First-principles data

formula	symmetry	case	method	remark	result	measured
HfZr3S6	C2/m	(010) surface, 5.3 Å film	DFT-r2SCAN	-	work function 4.37 eV	-
Pt4La2Mg3Ca	C222, #21	-	vdW-DF-C09	doubtful: it includes the strain energy of another functional's geometry	formation energy per atom -0.81 eV per atom	-
L12 SnNi3	Pm-3m, #221	-	PBEsol+DMFT	-	max. long-lived d moment (PM state) 0.086 μ_B; largest instantaneous d-shell magnetic moment 0.984 μ_B	-
ZnRu2O6	P42/mnm, #136	Mo_Ru defect, 1/8 substitution	vdW-DF2	doubtful: the average over energy may be far from the value at the Fermi level itself, and can even change the other way	D(E) averaged from about 0.4 eV below to about 0.4 eV above E_F 0.554 states/eV per atom	-
Ni2PdZr2	-	slab model of the (100) surface, thickness t ≈ 10 Å (ordered-cell indices), Cu substitution at the outermost Ni sites	DFT-HSE06	-	work function 3.55 eV	-
Al7Cu2Hf3	C2/m, #12	Ag_Cu defect, 1/6 substitution	DFT-HSE06	-	energy of substitution 0.70 eV	-
Sn3In3Au3Pd	P3m1, #156	(11-20) surface, 4.4 Å thick	DFT-PBEsol	-	surface energy γ 0.79 J m-2	-
Pd8Ba4SbS15	Cm, #8	-	DFT-PBEsol	-	largest local spin magnetic moment μ_spin 0.227 μ_B	-
Cu2Cs2SSe	Amm2, #38	(010) surface, 5.4 Å thick	DFT-PBEsol	-	surface energy γ 0.20 J m-2	-
spinel Ga2ZnO4	Fd-3m, #227	Na_Zn defect, 1/8 substitution	DFT-HSE06	-	theoretical maximum gap around the Fermi energy 4.246 eV; theoretical energy gap between occupied and unoccupied states 0.000 eV; net spin magnetic moment per cell 1 μ_B; largest local spin magnetic moment μ_spin 0.103 μ_B	-
SnSc3CN	P-3m1, #164	O_N defect, 1/6 substitution	DFT-PBEsol	-	energy of substitution -2.19 eV	-
Sn2PbCs2Te4	C2/m, #12	(010) surface, 8.8 Å thick	optPBE-vdW	doubtful: it includes the strain energy of another functional's geometry	surface energy γ 0.34 J m-2	-
La2FeCoSn2N2	P-4m2	-	DFT-r2SCAN	-	magnetization M 0.47 μ_B/atom	-
Al3GaSc2N6	P3m1, #156	neutral V_N defect (site 6 of 6), 48-atom simulation cell, with respect to the elemental phases	r2SCAN+D3(BJ)-ATM	-	formation enthalpy 4.55 eV	-
MgCdZnTe3	Imm2	(010) surface, 4.5 Å film	r2SCAN+rVV10	-	surface energy γ 0.36 J m-2	-
Sc2Ba2O5	Pbam, #55	Cs_Ba defect, 1/8 substitution	DFT-HSE06	-	theoretical maximum gap around the Fermi energy 3.392 eV; theoretical energy gap between occupied and unoccupied states 0.433 eV; net spin magnetic moment per cell 1 μ_B; largest local spin magnetic moment μ_spin 0.369 μ_B	-
Si5C7	Pmm2, #25	Bi_Si defect (site 4 of 5), 1/20 substitution	DFT-PBEsol	-	energy of substitution 6.65 eV	-
ZnNbF6	P312	(11-20) surface, 12.5 Å film	HSEsol	-	work function 5.30 eV	-
BaO	P42/mnm, #136	-	DFT-HSE06	-	theoretical VBM–CBM gap 2.85 eV	BaO (phase not stated): band gap 3.98 eV (2 K, direct, at X)
delta-Al3Pd2	-	Tl_Al defect (11-fold site), 1/27 substitution	DFT-PBEsol	-	energy of substitution 1.50 eV	-
MnCrV2	P4/mmm, #123	Sb_Cr defect, 1/8 substitution	DFT-r2SCAN	-	D(E) averaged from about 0.4 eV below to about 0.4 eV above E_F 0.637 states/eV per atom	-
MgSn2O3	Pmm2	sheet, 2 layers	r2SCAN+D3(BJ)	doubtful	ionisation energy 3.38 eV	-
CaSr5	Pmmn, #59	Zr_Ca defect, 1/4 substitution	mBEEF	doubtful: the moment doesn't fit the electron count, so bands are partly filled on this k-mesh	theoretical energy gap between occupied and unoccupied states 0.000 eV	-
Al2Ga2La	I4/mmm, #139	Ge_Al defect, 25% Ge-doped	DFT-PBEsol	-	D(E) averaged from about 0.4 eV below to about 0.4 eV above E_F 0.448 states/eV per atom	-